Simulation summary

Within r2SCAN+rVV10//rev-vdW-DF2, H₂* → 2 H* on the (110) facet of NiAl, Al/Ni-terminated and precovered with 8.5 CH₃ per nm² (slab area 0.94 × 10⁻¹⁴ cm² per cell) (remark: the same calculation in rev-vdW-DF2 missed its lab check on clean surfaces' barriers; DFT didn't follow the whole path) is found to have an ETS − EIS, with the adsorbed reactant as initial state of 0.89 eV, a reverse activation energy relative to the separately adsorbed products of 1.40 eV and a transition-state energy relative to the gas-phase reactant of 0.84 eV.
the oxidation of Si(OH)₂F-CH₂SiH₃ at the Si-C bond by CH₃CO₃H in water (a cluster model of SiC or SiCO) (stepwise oxidation mechanism, 3 additional explicit waters, etchant concentration 1 mol/L) was studied in LC-ωPBE-D3(BJ)/SMD//B3LYP-D4 (remark: this method missed its lab check; the change with temperature is unreliable), where its log10(k_Eyring/s⁻¹) per bond at 80 °C with 1 mol/L etchant equals -14.9.